First-principles data

Formula & Symmetry & Theory & Result & experiment \\
\hline
tetragonal O4 Ti1 W1 & I4$_1$md, #109 & r2SCAN+U fit to orders & magnon band width W$_{mag}$ (fit to spin configurations) 139 meV; Curie-Weiss temperature from energy mapping 228 K & - \\
tetragonal Cr1 Cs2 I4 & P4/mmm, #123 & r2SCAN+rVV10 fit to orders & magnon band width W$_{mag}$ (fit to spin configurations) 3 meV; Curie-Weiss temperature from energy mapping -25 K; magnon velocity from energy mapping 2.1 km s⁻¹ & - \\
orthorhombic Cl4 Cr1 Rb2 & Cmce, #64 & r2SCAN+rVV10 fit to orders & magnon band width W$_{mag}$ (fit to spin configurations) 127 meV; Curie-Weiss temperature from energy mapping 491 K & Curie-Weiss temperature = 92 K (orthorhombically distorted K2NiF4 type) \\
orthorhombic F3 Fe1 K1 & Cmmm, #65 & r2SCAN+U fit to orders & magnon band width W$_{mag}$ (fit to spin configurations) 21 meV; Curie-Weiss temperature from energy mapping -174 K; magnon velocity from energy mapping 7.7 km s⁻¹ & - \\
monoclinic F3 Fe2 O1 & P2$_1$, #4 & r2SCAN+U fit to orders & magnon band width W$_{mag}$ (fit to spin configurations) 88 meV; Curie-Weiss temperature from energy mapping -561 K; magnon velocity from energy mapping 12.4 km s⁻¹; Néel temperature in the mean-field approximation from a fit to the energies of magnetic configurations 707 K & - \\
tetragonal Cs1 Ni1 O2 & I-42d, #122 & r2SCAN+U fit to orders & magnon band width W$_{mag}$ (fit to spin configurations) 215 meV; Curie-Weiss temperature from energy mapping -1306 K; magnon velocity from energy mapping 67.7 km s⁻¹; Néel temperature in the mean-field approximation from a fit to the energies of magnetic configurations 1226 K & - \\
tetragonal Co2 Cs1 F7 & P4/mmm, #123 & r2SCAN+U fit to orders & magnon band width W$_{mag}$ (fit to spin configurations) 85 meV; Curie-Weiss temperature from energy mapping -690 K; magnon velocity from energy mapping 31.3 km s⁻¹; Néel temperature in the mean-field approximation from a fit to the energies of magnetic configurations 656 K & - \\
tetragonal Co1 F6 K2 Ni1 & P4/mmm, #123 & r2SCAN+U fit to orders & magnon band width W$_{mag}$ (fit to spin configurations) 67 meV; Curie-Weiss temperature from energy mapping -232 K; magnon velocity from energy mapping 16.1 km s⁻¹; Néel temperature in the mean-field approximation from a fit to the energies of magnetic configurations 237 K & - \\